Task: estimate the GGA-PBEsol result for Ga3AlN3As (R3m).
Answer: heat of formation -0.39 eV/atom

Task: estimate the HSE06 hybrid DFT result for Zr4GeSi (I422, no. 97).
Answer: calculated bandgap 0.00 eV

Q: What does GGA-PBEsol give for intermetallic ZrZnAg2 (I-4m2, no. 119)?
A: The heat of formation is -0.14 eV/atom.

Task: estimate the r2SCAN meta-GGA result for intermetallic BaPdCuGa (R3m, no. 160).
Answer: mean atomic volume 23.3 Å^3/atom

Task: estimate the r2SCAN meta-GGA result for TlCdSbCl6 (P312, no. 149) (remark: without LO-TO splitting).
Answer: top zone-centre optical mode 248 cm⁻¹

Q: What does MACE-MPA-0+D3(BJ) (machine-learned potential) give for KNa4CuO2Se (P4/mmm, no. 123) (+1.5% uniaxial strain parallel to [001])?
A: The E_strained − E_unstrained is 0.944 meV atom⁻¹ and the σ (uniaxial, tension positive) is 0.943 GPa.

Q: What does HSE06 hybrid DFT give for intermetallic NbNi2Ag (P4/mmm, no. 123)?
A: The lowest zone-centre optic mode frequency (negative when imaginary) is 103.2 cm⁻¹.

Q: What does rigid-ion Morse (force field) give for calcium scandium zirconium oxide (CaSc2ZrO6) (R3, no. 146) (external pressure of 5 GPa)?
A: The mean atomic volume is 12.3 Å^3/atom.

Q: What does SCAN+rVV10 give for TiSi3C4 (R3m, no. 160)?
A: The calculated bandgap is 1.33 eV.

Q: What does HSE06 hybrid DFT give for Cd3ZnSe3Te (Cm, no. 8) (-0.75% uniaxial strain parallel to [100])?
A: The calculated bandgap is 1.35 eV.

Q: What does PET-OMat-S (machine-learned potential) give for intermetallic LaIr3Rh2 (P6/mmm, no. 191)?
A: The mean atomic volume is 17.9 Å^3/atom.

Q: What does r2SCAN+rVV10 give for lead metatantalate (P4/mmm, no. 123) (+0.75% uniaxial strain parallel to [001])?
A: The mean atomic volume is 13.8 Å^3/atom.

Q: What does GGA-PBEsol give for BeZnSnPbAs4 (I-4, no. 82)?
A: The heat of formation is -0.07 eV/atom.

Task: estimate the MACE-MPA-0 (machine-learned potential) result for CsK4CuO2Se (P4/mmm, no. 123) (-1.5% uniaxial strain parallel to [001]).
Answer: E_strained − E_unstrained 1.165 meV atom⁻¹ and σ (uniaxial, tension positive) -0.869 GPa

Task: estimate the HISS result for cadmium mercury telluride (Cd2Hg3Te5) (R3m, no. 160).
Answer: calculated bandgap 0.74 eV

Q: What does r2SCAN meta-GGA give for LiCu2VSe2S2 (P2, no. 3) (remark: doubtful)?
A: The reciprocal of the direction-averaged inverse hole effective mass is 0.784 m_0.